First-principles data

r2SCAN+rVV10 gives hexagonal AuLaSb (#194) a mean Bader basin volume (La) of 22.7 Å³, a mean Bader basin volume (Au) of 25.7 Å³ and a mean Bader basin volume (Sb) of 31.5 Å³.
r2SCAN+rVV10 gives CaLa2InO (P4/mmm) a field gradient Vzz (O) of 1.76 ×10²¹ V/m², a field gradient's asymmetry (O) of 0.00, a quadrupole coupling size (O) of 1.09 MHz and a highest NQR line (O) of 0.327 MHz.
r2SCAN meta-GGA predicts that orthorhombic LaMg5Ni2 (#71) has a colour CIELAB (L*) of 84, a colour CIELAB (a*) of -1, a colour CIELAB (b*) of -3 and a colour CIELAB (C*) of 3.
r2SCAN meta-GGA predicts that ZrIrPtZn (I-4m2) has an absorption of a small sphere in water (400 to 700 nm) of 12 μm²/μm³ and an absorption of a small sphere in water (700 to 1350 nm) of 3.6 μm²/μm³.
r2SCAN meta-GGA predicts that LaCeO2Se (P3m1) has an electron effective mass of 2.50 m_e.
r2SCAN meta-GGA gives tetragonal BaGaPd2Sb (#129) an electrons per atom (filled shells, Ga 4p) of 2.1, a band centre from the Fermi level (filled shells, Ga 4p) of -2.69 eV, an electrons per atom (filled shells, Sb 5s) of 1.7, a band centre from the Fermi level (filled shells, Sb 5s) of -9.48 eV, an electrons per atom (filled shells, Sb 5p) of 3.8 and a band centre from the Fermi level (filled shells, Sb 5p) of -2.88 eV.
r2SCAN meta-GGA predicts that rhombohedral GaO13Pb4Sb3 (#160) has a quadrupole coupling size (Sb) of 173 MHz and a highest NQR line (Sb) of 51.8 MHz.
r2SCAN meta-GGA gives tetragonal BCErNi (#129) a quadrupole coupling size (B) of 1.59 MHz, a highest NQR line (B) of 0.797 MHz, a field gradient Vzz (C) of -1.62 ×10²¹ V/m² and a field gradient's asymmetry (C) of 0.00.
r2SCAN meta-GGA predicts that hexagonal Al2CaNi3 (#191) has an interband ε2 (3 eV) of 5.0 and an interband ε2 (5 eV) of 4.6.
r2SCAN meta-GGA gives Ca3Pd4Si2 (C2/m) an electrons per atom (filled shells, Pd 4d) of 9.5, a band centre from the Fermi level (filled shells, Pd 4d) of -3.42 eV, an electrons per atom (filled shells, Si 3p) of 3.2 and a band centre from the Fermi level (filled shells, Si 3p) of -3.13 eV.
HSE06 hybrid DFT predicts that orthorhombic Se4SnSr3 (#25) has a computed band gap of 1.08 eV.
r2SCAN meta-GGA predicts that triclinic BCr12P3 (#1) has a formation energy of -0.19 eV/atom.
r2SCAN meta-GGA predicts that Sr2Au4Sn3Sb (P-4m2) has a volume of 25.5 Å³/atom.
r2SCAN+U gives MnFe2F6 (P42/mnm) a field gradient Vzz (Mn) of 3.45 ×10²¹ V/m², a field gradient's asymmetry (Mn) of 0.76, a quadrupole coupling size (Mn) of 27.5 MHz, a highest NQR line (Mn) of 7.57 MHz, a field gradient Vzz (Fe) of 17.2 ×10²¹ V/m² and a field gradient's asymmetry (Fe) of 0.28.
r2SCAN meta-GGA predicts that tetragonal Co2Ti2Y (#139) has a shear modulus of 40.3 GPa, a Young's modulus of 110 GPa, a Poisson ratio of 0.36, a density of 6.00 g/cm³, a hydrostatic bulk modulus of 129 GPa and a universal anisotropy index of 0.66.
HSE06 hybrid DFT gives C18H32CdN6O6S2 (P-1) a computed band gap of 3.84 eV.